Computed values

PBEsol gives F randomly substituted for Si in ZrSi2 (Cmcm) (5.9 defects per 100 lattice sites, i.e. 9% of the Si sublattice) (remark: many defects may have changed form on relaxing) a typical spacing from one fluorine atom to the closest other fluorine atom of 3.64 angstrom, a typical interatomic distance from fluorine to the closest zirconium atom of 2.23 angstrom, a typical interatomic distance from fluorine to the closest silicon atom of 2.76 angstrom, a typical spacing from one zirconium atom to the closest other zirconium atom of 3.53 angstrom, a typical interatomic distance from zirconium to the closest silicon atom of 2.68 angstrom and a typical spacing from one silicon atom to the closest other silicon atom of 2.44 angstrom.